Al₄Ni [I4/mmm]
functional: HISS
calculated VBM–CBM gap: 0.00 eV

Pd₃Mo [R-3m]
functional: vdW-DF-cx
calculated VBM–CBM gap: 0.00 eV

AlScGa₃InN₆ [R3]
functional: r2SCAN meta-GGA
calculated VBM–CBM gap: 2.21 eV

TiNaCs₂Cl₆ [Fm-3m]
functional: DFT (PBEsol)
calculated VBM–CBM gap: 0.00 eV

BiSc₂Y₂Te₃ [Cmmm]
functional: HSEsol+SOC
calculated VBM–CBM gap: 0.00 eV

Zn₅Pd [Cmmm]
functional: N12
calculated VBM–CBM gap: 0.00 eV

avogadrite (potassium fluoroborate) [Pnma], (1 0 0) slab, film 8.6 angstroms in thickness
functional: HSE06 hybrid DFT
calculated VBM–CBM gap: 9.35 eV

CoKRb₂H₆(1 1 0) [Fm-3m], film 11.7 angstroms in thickness
functional: HISS
calculated VBM–CBM gap: 3.86 eV

NiCo(10-11) [P-3m1], film 8.2 angstroms in thickness
functional: r2SCAN meta-GGA
calculated VBM–CBM gap: 0.00 eV

BiPbAsO₆ [P312]
functional: HSE06 hybrid DFT
calculated VBM–CBM gap: 1.82 eV

Al₂Si₂O₇(0 1 0) [P2₁/c], film 9.3 angstroms in thickness
functional: N12-SX
calculated VBM–CBM gap: 6.29 eV

MgAg2GeS4 [I-4]
functional: HSE06 hybrid DFT
calculated VBM–CBM gap: 2.45 eV

ordered MgAl₀.₅Ga₁.₅S₂Se₂ [P1]
functional: HSE06 hybrid DFT
calculated VBM–CBM gap: 3.37 eV

RhTeBr [P21/m], sheet, 1 layer
functional: HSE12s
calculated VBM–CBM gap: 1.31 eV

PbSbO₂I, (110) slab, thickness ≈ 11 Å, indices referred to the ordered cell, Cl substituted for the outermost I
functional: HISS
calculated VBM–CBM gap: 3.68 eV

Cr₃W₂ZrN₆ [P312]
functional: sX-LDA
calculated VBM–CBM gap: 0.00 eV

alpha-neodymium metaborate(0 1 0), film 8.0 angstroms in thickness
functional: DFT (PBEsol)
calculated VBM–CBM gap: 0.00 eV

Mo₄W₅Nb(1 1 0) [P4/mmm], film 6.7 angstroms in thickness
functional: HSE06 hybrid DFT
calculated VBM–CBM gap: 0.00 eV

scandium(III) telluride [R-3c]
functional: HSE06 hybrid DFT
calculated VBM–CBM gap: 1.06 eV

ordered Ba₀.₅Sr₀.₅MgIn₃ [C222]
functional: r2SCAN+D3(BJ)
calculated VBM–CBM gap: 0.00 eV

Ti3WCo2 [P4/mmm]
functional: DFT (PBEsol)
calculated VBM–CBM gap: 0.00 eV

scandium thiophosphate [P-1], freestanding sheet, 1L
functional: HISS
calculated VBM–CBM gap: 3.53 eV

Mg₆Se₄TeS [Cm]
functional: DFT (PBEsol)
calculated VBM–CBM gap: 1.79 eV

Ga2Al3PAs4 [R3m], (11-20) surface, 4.0 Å film
functional: HISS
calculated VBM–CBM gap: 2.82 eV